DFT results

[DFT (PBEsol)] Li3CaMnN3 in #148, point defect Sb_Ca, 1 in 4 (remark: doubtful: it includes the strain energy of another functional's geometry): ΔE_sub = 4.41 eV
[hybrid DFT (HSE06)] Mg3ZnCd2Te6 in #157 (remark: doubtful: it includes the strain energy of another functional's geometry): formation energy referenced to the P3m1 phases of MgZnTe2 and MgCdTe2 = -2.731 meV atom⁻¹
[DFT (PBE)] PtPdSi2 in #31, (100) face, 5.3 Å film: DOS within ~0.2 eV of E_F = 0.391 states/eV per atom
[hybrid DFT (HSE06)] Mg3P2 in #224, point defect Se_P, 6.25% Se (remark: doubtful): total spin magnetic moment of the cell = 0.000 Bohr magnetons, maximum site-projected spin moment = 0.000 Bohr magnetons
[DFT (PBE)] L10 PdPt: unit cell dimension a = 2.793 Å, lattice parameter c = 3.944 Å, calculated density = 16.27 g/cm3, mean NN distance = 2.791 Å, minimum nearest-neighbour distance = 2.791 Å
[DFT (PBEsol)] PtSeTe in #156, point defect As_Se, 1 in 9 (remark: doubtful): DOS within ~0.4 eV of E_F = 0.312 states/eV per atom
[PBE+D3(BJ)] ZrSSe in P3m1, sheet, 3 layers: ionization potential (IP) = 5.76 eV
[DFT (PBE)] TiNiSi2 in #31, (100) face, 5.7 Å film: DOS within ~0.2 eV of E_F = 0.750 states/eV per atom
[DFT (PBEsol)] C16 Zr2Fe, point defect Al_Fe, 1 in 8: DOS within ~0.4 eV of E_F = 1.119 states/eV per atom
[DFT (LDA)] Sr2Sc2CAs2 in #187: DOS within ~0.4 eV of E_F = 0.388 states/eV per atom
[MACE-MPA-0+D3(BJ) (machine-learned potential)] ordered Ga0.5Al0.5P in #115, neutral point defect H_i, 32-atom cell, from the pure elements: energy of formation = 1.23 eV
[DFT (PBE)] CdZn4S4Te in #160, (11-20) face, 6.0 Å film: mean NN distance = 2.354 Å, slab thickness d between the centres of the outermost atoms = 4.846 Å, minimum nearest-neighbour distance = 2.266 Å
[revPBE] ScInO3 in #161: effective mass of electrons = 0.40 mₑ
[DFT (LDA)] graphite (C) in P63/mmc, sheet, 4 layers (remark: doubtful): cleavage energy E_cl = 0.18 J m⁻²
[DFT (PBEsol)] PtNiGeSi in #11: DOS within ~0.2 eV of E_F = 0.365 states/eV per atom
[DFT (PBE)] rock-salt ZrC in #225, (001) face, 14.1 Å film: WF = 3.97 eV; vs lab value: ZrC (Fm-3m): work function = 3.8 eV
[r2SCAN+D3(BJ)] A-type Lu2O3 in #164, (0001) face, 17.3 Å film: E_vac − E_CBM = 2.35 eV; vs lab value: Lu2O3 (Ia-3): electron affinity = 2 eV
[hybrid DFT (HSE06)] ordered AgBr0.75Cl0.25 in #221 (remark: doubtful: it includes the strain energy of another functional's geometry): formation energy referenced to the Fm-3m phases of AgCl and AgBr = 3.515 meV atom⁻¹
[DFT (LDA)] BiSbSeTe2 in P21/m, sheet, 1 layer: ionization potential (IP) = 5.21 eV
[r2SCAN+D4] ordered AlP0.4As0.6 in #119, (100) face, 4.0 Å film (remark: doubtful: it includes the strain energy of another functional's geometry): E_surf = 0.83 J m⁻²
[DFT (PBEsol)] VMnAlB2 in #38, (010) face, 7.3 Å film (remark: doubtful): calculated bandgap energy = 0.00 eV
[DFT (r2SCAN)] delafossite CuGaO2, (11-20) face, 8.9 Å film: mean NN distance = 1.863 Å, slab thickness d between the centres of the outermost atoms = 7.486 Å, minimum nearest-neighbour distance = 1.828 Å
[DFT (PBEsol)] SnGeSi4 in #44, (100) face, 8.1 Å film, hydrogen-capped: ionization potential (IP) = 4.44 eV
[DFT (r2SCAN)] Nb4WCN4 in P3m1, S substituting for N (site 2 of 4), 1 in 16 (remark: doubtful: it includes the strain energy of another functional's geometry): ΔE_sub = 2.53 eV
[SevenNet-l3i5 (machine-learned potential)] Zr2Ti3N5 in C2/m: Hill shear modulus = 138.1 GPa, Young's modulus (Voigt–Reuss–Hill average) = 352.8 GPa, Poisson's ratio (Voigt–Reuss–Hill average) = 0.277, longitudinal wave velocity of the polycrystalline aggregate = 8.523 km s⁻¹, transverse sound velocity v_t of the polycrystalline aggregate = 4.732 km s⁻¹, Debye temperature (elastic) = 712.9 K
[WC] LaYC2I2 in #8 (remark: doubtful: it includes the strain energy of another functional's geometry): ΔE_f = -1.05 eV atom⁻¹
[SevenNet-0 (machine-learned potential)] edgarbaileyite (Hg6Si2O7), point defect Ga_Si, 1 in 4: ΔE_sub = 4.00 eV
[DFT (r2SCAN)] Zr4N4Cl3Br, neutral point defect Br_Cl (site 2 of 2) in a sheet, 36-atom cell: thickness t measured between outermost atomic centres = 5.830 Å, average outward displacement of the defect's nearest neighbors = 0.005 Å, maximum host-atom displacement = 0.036 Å
[DFT (PBE)] ordered In0.5Ga0.5Te, neutral point defect V_Ga (site 2 of 2) in a sheet, 36-atom cell: thickness t measured between outermost atomic centres = 5.352 Å, average outward displacement of the defect's nearest neighbors = -0.625 Å, maximum host-atom displacement = 1.197 Å
[DFT (r2SCAN)] chalcopyrite AgGaS2, (110) face, 18.0 Å film: E_vac − E_CBM = 4.27 eV
[HSE06@PBE] Ga2AlSb3 in P3m1, (11-20) surface, 8.8 Å film: ionization potential (IP) = 4.95 eV
[DFT (PBEsol)] WSSe in R3m, sheet, 2 layers (remark: doubtful): ionization potential (IP) = 5.67 eV